We ran WC on TaRh7 (space group Fm-3m) and found that its calculated energy gap is 0.00 eV. We ran HLE17 on stannite Ag₂CdSnSe₄ and found that its calculated energy gap is 0.55 eV. When Cd₃Hg₃Se₂Te₄ (space group Cm, No. 8) (+2.4% uniaxial strain along [010], other dimensions held) is calculated with HSE06, the calculated energy gap is 0.59 eV. When TiBC (space group P6₃/mmc, No. 194) is calculated with HSE06, the calculated energy gap is 0.00 eV. We ran TASK on Cu₃Zr₂TiN₆ (space group C2/m, No. 12) and found that its calculated energy gap is 0.00 eV. We ran HSE06 on Ni₂AgAl₃ (space group P4/mmm, No. 123) and found that its calculated energy gap is 0.00 eV. We ran rMS-RPBEl on Sc₅Co₄Ni (space group P4/mmm, No. 123) and found that its calculated energy gap is 0.00 eV. We ran HISS+SOC on Pt3Mg (space group Pm-3m) and found that its calculated energy gap is 0.00 eV. When InAlN₂ (space group P3m1, No. 156) (-0.8% uniaxial strain along [1-100]) is calculated with PBEsol, the calculated energy gap is 0.89 eV. Measurements on Al0.5In0.5N (alloy, wurtzite, P63mc) find an optical gap of 2.56 eV (film, sputtered on sapphire, degenerate n-type 10^20-10^21 cm-3, Burstein-Moss shifted). When Ta₂ZrCN₂ (space group P3m1, No. 156) is calculated with HSE06, the calculated energy gap is 0.00 eV. We ran r²SCAN0+SOC on RbCsBr₂ (space group R3̄m, No. 166) and found that its calculated energy gap is 6.28 eV. We ran r2SCAN on Na₂TlInF₆ (space group R3, No. 146) and found that its calculated energy gap is 4.45 eV. We ran HSE06 on L21 NbFe₂Al (+2% biaxial strain in the (110) plane) and found that its calculated energy gap is 0.87 eV. We ran TPSSh on NaIn₂GaI₄ (space group P2/m, No. 10) (+1.5% uniaxial strain along [001], other dimensions held) and found that its calculated energy gap is 1.94 eV. When CaAg₅Si (space group P4/mmm, No. 123) (on the lattice of CaPd5Si) is calculated with PBEsol+SOC, the calculated energy gap is 0.00 eV. We ran LDA on MgHg2Se2Te (space group Imm2) and found that its calculated energy gap is 0.00 eV.